First-principles data

HSE06 predicts that Pd dopant on the interfacial Ni site of the NiSi(101)/Si(111) contact (areal density 1.95 × 10¹⁴ cm⁻²) (remark: a nearly equal site gives another shift; an idealized interface; the same calculation in r2SCAN failed its lab check) has a ΔE (main interface site → interfacial interstitial site) of -0.02 eV, a substitutional impurity energy on the nickel site in the second atomic plane of NiSi, referenced to the principal interface site of 0.00 eV and a dopant energy on the Ni sublattice deep inside NiSi, relative to the primary interface site of 0.12 eV.
r2SCAN gives Sn in place of Al, Ga or In at the interface of In0.5Al0.5P on In0.5Ga0.5P(001) (1.55×10¹⁴ per cm²) a dopant energy on the Al sublattice deep inside In$_{0.5}$Al$_{0.5}$P, relative to the primary interface site of 0.07 eV and a dopant energy on the In sublattice deep inside In$_{0.5}$Al$_{0.5}$P, relative to the primary interface site of 0.00 eV.
r2SCAN predicts that In_Ga substitutional defect at the interface between Au(001) and GaAs(001) (areal density 1.56 × 10¹⁴ cm⁻²) (remark: an idealized interface; this method failed its lab check on Si and Ge) has a dopant energy on the Ga sublattice deep inside GaAs, relative to the primary interface site of 0.32 eV, an energy at the Ga site in the seventh atomic layer of GaAs relative to the main interface site of 0.31 eV, an energy of the impurity replacing Ga in the third atomic layer of GaAs with respect to the main interface site of 0.28 eV and an energy change on moving the impurity from the main interface site to the Ga site in the first atomic layer of GaAs of 0.00 eV.
r2SCAN gives type-A NiSi$_2$(111)/Si(111) contact with Pt dopant on the interfacial Ni site (areal density 1.95 × 10¹⁴ cm⁻²) (remark: an idealized interface; this method failed its lab check) a relative energy when substituting for Si in the bulk-like region of Si (main interface site = 0) of 1.42 eV, a substitutional impurity energy on the nickel site in the second atomic plane of NiSi$_2$, referenced to the principal interface site of 0.00 eV and a dopant energy on the Ni sublattice deep inside NiSi$_2$, relative to the primary interface site of 0.25 eV.
r2SCAN predicts that Sn incorporated on Ge or Si sites at the boundary between the Ge layer and the underlying Si(110) (areal density 1.59 × 10¹⁴ cm⁻²) has a relative energy when substituting for Si in the bulk-like region of Si (main interface site = 0) of 0.00 eV, a relative energy when substituting for Si in the 5th Si atomic layer (main interface site = 0) of 0.00 eV, a solute energy relative to the main interface site (Si site, third atomic layer on the Si side) of 0.00 eV, an energy change on moving the impurity from the main interface site to a substitutional site in the second atomic layer of Si of 0.02 eV, a substitutional impurity energy in the first atomic plane of silicon, referenced to the principal interfacial site of 0.02 eV and a substitutional impurity energy in the first atomic plane of germanium, referenced to the principal interfacial site of 0.01 eV.
r2SCAN gives interstitial O at the Si$_{0.5}$Ge$_{0.5}$/Ge(001) interface (areal density 1.55 × 10¹⁴ cm⁻²) (remark: the alloy is an ordered stand-in) an interstitial energy in the germanium interior with respect to the main interface site of 1.78 eV, a ΔE (main interface site → interfacial interstitial site) of 0.00 eV and an E(interstitial in Si$_{0.5}$Ge$_{0.5}$ bulk) − E(main interface site) of 0.00 eV.
HSE06 predicts that interstitial O at the Si$_{0.5}$Ge$_{0.5}$/Si(111) interface (areal density 1.95 × 10¹⁴ cm⁻²) (remark: the alloy is an ordered stand-in) has an interstitial energy in the silicon interior with respect to the main interface site of 0.30 eV, a ΔE (main interface site → interfacial interstitial site) of 0.00 eV and an E(interstitial in Si$_{0.5}$Ge$_{0.5}$ bulk) − E(main interface site) of -0.02 eV.
HSE06 gives Zn in place of Ga or In at the interface of In0.5Ga0.5As on InP(001) (1.43×10¹⁴ per cm²) a dopant energy on the In sublattice deep inside InP, relative to the primary interface site of 0.25 eV, an energy change on moving the impurity from the main interface site to the In site in the first atomic layer of InP of 0.06 eV, a substitutional impurity energy on the gallium site in the second atomic plane of In$_{0.5}$Ga$_{0.5}$As, referenced to the principal interface site of 0.00 eV and a dopant energy on the Ga sublattice deep inside In$_{0.5}$Ga$_{0.5}$As, relative to the primary interface site of -0.04 eV.
r2SCAN predicts that interfacial Sn occupying an Ge-or-Si site in the C49-TiSi$_2$(010)/Si$_{0.5}$Ge$_{0.5}$(001) contact (areal density 1.62 × 10¹⁴ cm⁻²) (remark: an idealized interface; this method failed its lab check) has a ΔE (Si-substitutional, 1st atomic layer of C49-TiSi$_2$, vs. main interface site) of 0.09 eV and an E(X_Si, bulk C49-TiSi$_2$) − E(main interface site) of 1.40 eV.
HSE06 gives P substituting for Si at the Si(110)/SiO$_2$ interface (graded model) (areal density 1.59 × 10¹⁴ cm⁻²) (remark: a nearly equal site gives another shift; energies inside the oxide are probably several eV too high; an idealized interface; this method failed its lab check) a relative energy when substituting for Si in the bulk-like region of Si (main interface site = 0) of 0.00 eV, an energy change on moving the impurity from the main interface site to a substitutional site in the second atomic layer of Si of 0.00 eV and a dopant energy on the Si sublattice deep inside SiO$_2$, relative to the primary interface site of 4.67 eV.
HSE06 predicts that Si→Bi substitution at the CoSi$_2$/Si(111) interface (type B) (areal density 1.95 × 10¹⁴ cm⁻²) (remark: the contact is strongly strained; an idealized interface; the same calculation in r2SCAN failed its lab check) has a relative energy when substituting for Si in the bulk-like region of Si (main interface site = 0) of 0.97 eV, a solute energy relative to the main interface site (Si site, third atomic layer on the Si side) of 0.69 eV, an energy change on moving the impurity from the main interface site to a substitutional site in the second atomic layer of Si of 0.00 eV and a dopant energy on the Si sublattice deep inside CoSi$_2$, relative to the primary interface site of 1.91 eV.
r2SCAN gives interfacial selenium impurity on germanium lattice sites, PdGe(001) on Ge(111) (areal density 1.2 × 10¹⁴ cm⁻²) (remark: an idealized interface; this method failed its lab check) a dopant energy on the Ge sublattice deep inside PdGe, relative to the primary interface site of 1.36 eV.
HSE06 predicts that Zn in place of Ge or Si at the interface of Ge on Si(111) (1.95×10¹⁴ per cm²) has a relative energy when substituting for Si in the bulk-like region of Si (main interface site = 0) of 0.91 eV, a substitutional impurity energy in the first atomic plane of germanium, referenced to the principal interfacial site of 0.10 eV, an energy change on moving the impurity from the main interface site to a substitutional site in the second atomic layer of Ge of 0.00 eV and a relative energy when substituting for Ge in the bulk-like region of Ge (main interface site = 0) of -0.10 eV.
HSE06 gives interfacial nitrogen impurity on silicon lattice sites, NiSi$_2$(110) on Si(110) (areal density 1.59 × 10¹⁴ cm⁻²) (remark: another sort of site lies lower; a lone dopant may differ; an idealized interface; the same calculation in r2SCAN failed its lab check) a substitutional impurity energy in the first atomic plane of silicon, referenced to the principal interfacial site of 0.00 eV, a ΔE (main interface site → interfacial interstitial site) of -1.24 eV and a dopant energy on the Si sublattice deep inside NiSi$_2$, relative to the primary interface site of 1.26 eV.
r2SCAN gives interfacial indium impurity on silicon lattice sites, NiSi$_2$(001) on Si(001) (areal density 1.69 × 10¹⁴ cm⁻²) (remark: an idealized interface; this method failed its lab check) a dopant energy on the Si sublattice deep inside NiSi$_2$, relative to the primary interface site of 0.21 eV.
r2SCAN gives interfacial C occupying the Si site in the C54-TiSi$_2$(111)/Si(001) contact (areal density 1.12 × 10¹⁴ cm⁻²) (remark: another sort of site lies lower; a lone dopant may differ; an idealized interface; this method failed its lab check) a relative energy when substituting for Si in the bulk-like region of Si (main interface site = 0) of 1.28 eV, an energy at the substitutional site in the seventh Si atomic layer relative to the main interface site of 1.18 eV, a solute energy relative to the main interface site (Si site, third atomic layer on the Si side) of 0.94 eV, an energy change on moving the impurity from the main interface site to a substitutional site in the second atomic layer of Si of 0.45 eV, a substitutional impurity energy in the first atomic plane of silicon, referenced to the principal interfacial site of 0.00 eV and a ΔE (main interface site → interfacial interstitial site) of 0.14 eV.